{"formula": "reaction Mo(N(CH3)2)4* → Mo(N(CH3)2)3* + N(CH3)2* on Mo(321) precovered with 5.4 CH3 per nm²", "case": "surface cell area 1.67 nm²", "xc": "RPBE//rev-vdW-DF2", "remark": "the layer rearranges into a higher form than its reference, and a lower one may exist; the search may have missed a lower arrangement of the layer; the reactant is unbound in this method, so this means little", "activation barrier from the adsorbed reactant [eV]": 0.08}
{"formula": "reaction AlH(CH3)2* → AlH(CH3)* + CH3* on Al-terminated γ-TiAl(110) precovered with 8.8 Cl per nm²", "case": "surface cell area 1.37 nm²", "xc": "optB88-vdW//rev-vdW-DF2", "remark": "the same calculation in rev-vdW-DF2 missed its lab check on clean surfaces' barriers; the surface itself rearranges; the layer rearranges into a lower form than its reference; it may split as it lands; the layer has a lower arrangement that the search missed; counts from the reactant's rearranged layer; the top may be too high, as its layer is in a higher form than the reactant's; the search may have missed a lower arrangement of the layer; may include a further rebuilding of the surface; the layer is metastable", "activation barrier from the adsorbed reactant [eV]": 0.79}
{"formula": "the reaction Ti(N(CH3)2)Cl2* → TiCl2* + N(CH3)2* on Si/Ti-terminated Ti5Si3(0001)", "xc": "optB88-vdW//rev-vdW-DF2", "remark": "the same calculation in rev-vdW-DF2 missed its lab check; the program warned about an electronic state", "activation barrier from the adsorbed reactant [eV]": 0.60}
{"formula": "RhO(acac)* → Rh(acac)* + O* on the Rh(100) surface", "case": "acac: acetylacetonate", "xc": "r²SCAN+rVV10//rev-vdW-DF2", "remark": "the same calculation in rev-vdW-DF2 missed its lab check", "activation barrier from the adsorbed reactant [eV]": 0.54}
{"formula": "H loss from adsorbed SiH₃Cl to give SiH₂Cl* and H* on the Co/Si termination of CoSi(100) after preadsorption of 3.4 CH₂CHCH₂/nm²", "case": "surface cell area 1.17 nm²", "xc": "RPBE//rev-vdW-DF2", "remark": "the layer rearranges into a higher form than its reference, and a lower one may exist; it may split as it lands; the reactant is unbound in this method, so this means little", "activation barrier from the adsorbed reactant [eV]": 0.19}
{"formula": "reaction Si2Cl6* → 2 SiCl3* on Si-terminated PtSi(011) (axes b < a < c) precovered with 3.8 CH2CHCH2 per nm²", "case": "surface cell area 1.58 nm²", "xc": "optB88-vdW//rev-vdW-DF2", "remark": "the same calculation in rev-vdW-DF2 missed its lab check on clean surfaces' barriers; the barrier may be too low, as DFT didn't follow the whole path; DFT didn't follow the whole path", "activation barrier from the adsorbed reactant [eV]": 1.13, "energy of the transition state relative to the gas-phase reactant [eV]": 0.27}
{"formula": "the reaction SiO* → O* + Si* on Si-terminated Mo3Si(110) precovered with 11.8 O per nm²", "case": "1.35 nm² cell", "xc": "rev-vdW-DF2", "remark": "this method missed its lab check on clean surfaces' barriers; the surface itself rearranges; the layer rearranges into a higher form than its reference, and a lower one may exist; the layer has a lower arrangement that the search missed; the barrier may be too high, as the path starts above the reactants' lowest state; the saddle has no imaginary mode on a rigid slab", "activation barrier from the adsorbed reactant [eV]": 1.29}
{"formula": "loss of one H atom from adsorbed CH₃CH₂I to the Ni(111) surface, leaving CH₃CHI* and H*", "xc": "RPBE//rev-vdW-DF2", "remark": "the path may rise further; only an estimate, as no saddle converged; a reactant or product has no intact minimum; further bonds break past the saddle", "activation barrier from the adsorbed reactant [eV]": 0.51, "energy of the transition state relative to the gas-phase reactant [eV]": 0.36}
{"formula": "N₂H₄* → 2 NH₂* on acac-precovered Ir(211) (1.6 acac/nm²)", "case": "1.82 nm² cell, acac: acetylacetonate", "xc": "r²SCAN+rVV10//rev-vdW-DF2", "remark": "the same calculation in rev-vdW-DF2 missed its lab check on clean surfaces' barriers; the layer rearranges into a higher form than its reference, and a lower one may exist; the layer has a lower arrangement that the search missed; the search may have missed a lower arrangement of the layer", "activation barrier from the adsorbed reactant [eV]": 0.42}
{"formula": "loss of one H atom from adsorbed CH₃CHCH₂ to the surface, forming CH₃CCH₂* and H*, on Al-terminated Ni₂Al₃(101̄1)", "xc": "RPBE//rev-vdW-DF2", "activation barrier from the adsorbed reactant [eV]": 1.31, "energy of the transition state relative to the gas-phase reactant [eV]": 0.37}
{"formula": "CH₂NH* → CH₂N* + H* on Al/Cu-terminated θ-CuAl₂(101)", "xc": "RPBE//rev-vdW-DF2", "activation barrier from the adsorbed reactant [eV]": 1.51, "energy of the transition state relative to the gas-phase reactant [eV]": 0.55}
{"formula": "elementary step AlH(CH₃)₂* ⟶ AlH(CH₃)* + CH₃* on RuAl(100) (Al termination) precovered with 11.2 CO/nm²", "case": "surface cell area 1.07 nm²", "xc": "RPBE//rev-vdW-DF2", "remark": "an adsorbed state may be short-lived; the layer rearranges into a higher form than its reference, and a lower one may exist; the barrier may be too low, as DFT didn't follow the whole path; the reactant is unbound in this method, so this means little", "activation barrier from the adsorbed reactant [eV]": 3.22}
{"formula": "elementary step (CH₃)₂NNH₂* → N(CH₃)₂* + NH₂* over Ru(0001) in the presence of 5.9 preadsorbed CH₃ species per nm²", "case": "surface cell area 1.02 nm²", "xc": "rev-vdW-DF2", "remark": "this method missed its lab check on clean surfaces' barriers", "activation barrier from the adsorbed reactant [eV]": 0.47, "energy of the transition state less that on the clean surface, both relative to the gas [eV]": 1.01}
{"formula": "C–H activation step C5H6(a) → C5H5(a) + H(a) on the Al-terminated (100) facet of NiAl", "xc": "r²SCAN+rVV10//rev-vdW-DF2", "remark": "the same calculation in rev-vdW-DF2 missed its lab check", "activation barrier from the adsorbed reactant [eV]": 1.15, "energy of the transition state relative to the gas-phase reactant [eV]": -1.66}
{"formula": "CH₃NCH₂* → CH₃NCH* + H* on Co/Si-terminated CoSi₂(110)", "xc": "rev-vdW-DF2", "remark": "this method missed its lab check", "activation barrier from the adsorbed reactant [eV]": 0.56, "energy of the transition state relative to the gas-phase reactant [eV]": -1.33}
{"formula": "the reaction Ta(CH3)(NH2)Cl2* → Ta(CH3)Cl2* + NH2* on N-terminated ε-TaN(10-11)", "xc": "rev-vdW-DF2", "remark": "this method missed its lab check", "activation barrier from the adsorbed reactant [eV]": 0.81}
{"formula": "Mo(CO)₂(a) → Mo(CO)(a) + CO(a) at the Si-terminated Mo₅Si₃(110) surface", "xc": "rev-vdW-DF2", "remark": "this method missed its lab check; only an estimate, as no saddle converged", "activation barrier from the adsorbed reactant [eV]": 0.67}
{"formula": "the reaction SiH2I2* → SiH2I* + I* on Si-terminated tetragonal WSi2(112) precovered with 9.6 CO per nm²", "case": "1.24 nm² cell", "xc": "optB88-vdW//rev-vdW-DF2", "remark": "the same calculation in rev-vdW-DF2 missed its lab check on clean surfaces' barriers; the surface itself rearranges; the layer rearranges into a lower form than its reference; an adsorbed state may be short-lived; the layer has a lower arrangement that the search missed; the barrier may be too high, as the path starts above the reactants' lowest state; counts from the reactant's rearranged layer; the top may be too high, as its layer is in a higher form than the reactant's; the search may have missed a lower arrangement of the layer; may include a further rebuilding of the surface; the layer is metastable; only an estimate, as no saddle converged", "activation barrier from the adsorbed reactant [eV]": 1.87, "reverse activation barrier from the separately adsorbed products [eV]": 3.36}
{"formula": "reaction NiCp(NO)* → Ni(Cp)* + NO* on Si-terminated NiSi2(111) precovered with 2.6 N(CH3)2 per nm²", "case": "surface cell area 1.15 nm²", "xc": "RPBE//rev-vdW-DF2", "remark": "the reactant is unbound in this method, so this means little", "activation barrier from the adsorbed reactant [eV]": 0.42}
{"formula": "CH₃OH* dissociation to CH₃O* + H* on the (110) face of Al-terminated D0₂₃ (ZrAl3-type) ZrAl₃", "xc": "rev-vdW-DF2", "remark": "this method missed its lab check", "activation barrier from the adsorbed reactant [eV]": 0.44, "energy of the transition state relative to the gas-phase reactant [eV]": -0.35}
{"formula": "SiH₃CH₃* → SiH₂CH₃* + H* on Si-terminated TaSi₂(101̄2) with 11.8 Si/nm² preadsorbed", "case": "surface cell area 1.53 nm²", "xc": "rev-vdW-DF2", "remark": "this method missed its lab check on clean surfaces' barriers", "activation barrier from the adsorbed reactant [eV]": 0.59, "reverse activation barrier from the separately adsorbed products [eV]": 1.71, "energy of the transition state relative to the gas-phase reactant [eV]": 0.18}
{"formula": "reaction Hf(CH3O)(MeCp)2(CH3)(NH3)* → Hf(CH3O)(MeCp)2(CH3)(NH2)* + H* on Hf/N-terminated HfN(100)", "xc": "rev-vdW-DF2", "remark": "this method missed its lab check; the barrier may be too low, as DFT didn't follow the whole path; the barrier may be far too high, as the path may not begin at the reactant's lowest pose", "activation barrier from the adsorbed reactant [eV]": 1.94}
{"formula": "reaction Ni(CH2CHCH2)(Cp)* → Ni(CH2CHCH2)* + (Cp)* on Ni-terminated δ-Ni2Si(100) (axes b < a < c) precovered with 1.9 CH2CHCH2 per nm²", "case": "surface cell area 1.05 nm²", "xc": "RPBE//rev-vdW-DF2", "remark": "the layer rearranges into a higher form than its reference, and a lower one may exist; an adsorbate's ring lies on the surface, and has nearly left its metal; the reactant is unbound in this method, so this means little", "activation barrier from the adsorbed reactant [eV]": 0.15}
{"formula": "SiHCl₃* dissociation into SiCl₃* and H* on the Si-terminated (112) surface of tetragonal MoSi₂ with 19.4 preadsorbed Mo atoms per nm²", "case": "surface cell area 1.24 nm²", "xc": "r²SCAN+rVV10//rev-vdW-DF2", "remark": "the same calculation in rev-vdW-DF2 missed its lab check on clean surfaces' barriers; an adsorbed state may be short-lived; it may split as it lands; the path may rise further; only an estimate, as no saddle converged; further bonds break past the saddle", "activation barrier from the adsorbed reactant [eV]": 0.23}